DFT results

1. bare TiN(100), reaction [C5H7O2]* + Ru(tmm)(CO)3 → [C5H7O2]Ru(tmm)(CO)2* + CO (Ru(tmm)(CO)3 = tricarbonyl(trimethylenemethane)ruthenium) at a full inhibitor layer of acetylacetone (enol) (bound by Hacac → C5H7O2* + ½ H2; 3.4 per nm²), 1.78 nm² cell, gas at 10 Pa: transition-state theory on rev-vdW-DF2//r2SCAN+rVV10 (remark: not checked against measurements; from a constrained structure, not a true saddle; its electronic state is in doubt; the final products' energy is unknown; with estimated vibrations) log10 of the net rate per site in s⁻¹ at 150 °C, ignoring competing reactions -61.8, log10 of the net rate per site in s⁻¹ at 250 °C, ignoring competing reactions -50.5, log10 of the net rate per site in s⁻¹ at 350 °C, ignoring competing reactions -42.7
2. N/CoSi2(111) (fluorite, Si-terminated, 6.8 N atoms/nm², random deposition + anneal), configurational average over 2 samples, terminating layer 0.77 Å above the subsurface (Co) layer as cut, surface cell of 147 Å²: LAK + Boltzmann transport (remark: the same calculation in r2SCAN missed its lab check on pure metals; some of the deposited atoms didn't stay) complement of the specularity parameter, 1 - p (0 for specular scattering) 0.693, excess resistivity × film thickness per surface, thick-film limit 13.21 μΩ cm nm
3. ionizing collision of an electron with a free MnS2 molecule producing MnS + S⁺ + 2e: ωB97M-V//ωB97X-D3(BJ) (remark: not checked against measurements; spin-contaminated) thermochemical threshold at 0 K 13.40 eV
4. wurtzite AlN alloyed with B at 16.7% of cation sites, with B filling contiguous (0001) planes in turn, no applied stress, Al40B8N48 supercell, polarization reversed uniformly by way of the layered hexagonal phase: HSE06 on r2SCAN+rVV10 geometries (remark: not checked against measurements) polarisation switching barrier 366.2 meV per formula unit
5. reduced-density amorphous InGaZnO4 (ρ = 5.53 g cm⁻³), O atom (bonded to 2 Ga and 1 Zn; 3.43 Å from the defect) at an O vacancy (charge +2; the missing O was bonded to 2 In and 2 Ga; nearest metals In at 2.3 Å, Ga at 2.5 Å, In at 2.6 Å, Ga at 3.0 Å and Ga at 3.3 Å): LAK on r2SCAN geometries (remark: such values missed their lab check; a learned potential made the glass) ¹⁷O quadrupole coupling constant (C_Q) -4.81 MHz
6. clean W(110), ordered monolayer of the alkyne C6H10 (R-C≡CH → RCC* + ½ H2, R = butyl), 1-molecule cell, 4.72 molecules/nm²: BEEF-vdW on rev-vdW-DF2 geometries (remark: not checked against measurements) SAM formation energy per molecule vs the unfunctionalized surface and gas-phase precursor (negative if exothermic) -3.45 eV, bare-surface work function Φ_0 5.07 eV
7. NMe3 adsorbed on hydroxylated monoclinic HfO2(-111), with 2.3 terminal OH and 2.3 bridging OH per nm², adsorbed without dissociation, 0.76/nm²: rev-vdW-DF2//r2SCAN+rVV10 (remark: not checked against measurements) electronic adsorption energy ΔE_ads, exothermic negative -1.20 eV
8. C [Fd-3m, No. 227], fluorine interstitial: HSE06 (remark: a lower state may be missing; not converged with the cell's size; this method missed its lab check on levels) ZPL position for hole capture by a center of charge -1 5.01 eV, reorganization energy for hole capture by the q = -1 defect 0.27 eV, average vibrational quantum for hole capture by a center of charge -1 133 meV, Huang–Rhys factor (lower bound) for hole capture in the -1 charge state 2.1, crossing-point barrier for nonradiative multiphonon hole capture by the center in charge state -1 20.46 eV, luminescence band maximum for radiative capture of a hole by the defect with charge -1 4.73 eV
9. gaseous CoBr, name: cobalt monobromide: B2GP-PLYP-D3(BJ)//ωB97X-D3(BJ) (remark: not checked against measurements; spin-contaminated; an electronic state is unsure; a ground state's spin is unsure) adiabatic EA 1.77 eV
10. H-saturated Si(100)-2×1 (two H per dimer, one on each Si), band of the antisymmetric Si-Cl stretch of Cl bonded to Si (one mode per cell) at the reacting site after the step Si-H* + Si(nPr)Cl3 → Si-Si(nPr)Cl2* + HCl, cell covering 1.2 square nanometres: PBEsol (remark: the product may have lower forms) average length of the stretching bonds 2.075 Å
11. h-BN, boron vacancy adjacent to the hydrogen interstitial, at the measured lattice, charge -2, C1 symmetry, local vibrational mode: the only one, mainly a stretch of N-H: HSE06 (remark: the structure may be metastable in r2SCAN; rough, as the stretch pulls hard on its neighbours) harmonic frequency ω 2833 cm⁻¹
12. hydroxylated m-ZrO2(-111) with 4.5 bridging OH/nm², reaction O-H* + MoO2Cl2 → O-MoO2Cl* + HCl at a full inhibitor layer of acetic acid (bound by AcOH + OH* → C2H3O2* + H2O; 4.5 per nm²), less one molecule per cell,, cell footprint 1.33 nm², gas pressure set to 10 Pa: transition-state theory on ωB97M-V//r2SCAN+rVV10 (remark: not checked against measurements; with estimated vibrations) Arrhenius activation energy E_a with the adsorbed state as initial state, T = 400 °C 1.38 eV, log10[k(400 °C)/s⁻¹] for the adsorbed precursor state reacting 2.9, log10 of the fraction of impinging molecules that react at 400 °C -0.1